Within WC, Cd4SeTe3 (Cmmm, no. 65) is found to have a volume of 26.1 Å³/atom.